Calculated properties

| Compound | Space group | Functional | Remark | Result |
|---|---|---|---|---|
| LaScAl2O6 | P4/mmm | PBE | - | calculated lowest direct bandgap 2.482 eV |
| 2H-LiNbS2 | - | PBEsol | without LO-TO splitting | maximum zone-center phonon frequency (no LO-TO splitting) 463 cm⁻¹ |